DFT results

polar Pca2₁ ZrO₂ containing Al on 12.5% of cation sites together with compensating O-site vacancies on 3.12% of O sites, 0% biaxial strain relative to the polar phase's (001) plane, lowest-energy orientation for this phase, one Zr₂₈Al₄O₆₂ SQS cell by DFT-PBEsol (remark: not checked against measurements; the best-oriented polar phase is strongly distorted) → total energy referenced to the monoclinic film 33.0 meV per formula unit
magnesium-doped tetragonal ZrO₂ (space group P42/nmc) with Mg on 6.25% of its cation sites and compensating vacancies on 3.12% of its O sites, +2% biaxial strain relative to the polar phase's (111) plane, lowest-energy orientation for this phase, one Zr₃₀Mg₂O₆₂ SQS cell by r2SCAN+rVV10 (remark: this method missed its lab check; the tetragonal cell is distorted, and is tetragonal only on average) → total energy referenced to the monoclinic film -24.6 meV per formula unit
antipolar orthorhombic (Pbca) Hf0.5Zr0.5O2 with Al on 12.5% of the cation sites and compensating vacancies on 3.12% of the O sites, clamped to the polar phase's (001) plane at +2% biaxial strain, in its own lowest orientation, one quasi-random Hf14Zr14Al4O62 cell by r2SCAN+rVV10 (remark: not checked against measurements) → total energy referenced to the monoclinic film 83.9 meV per formula unit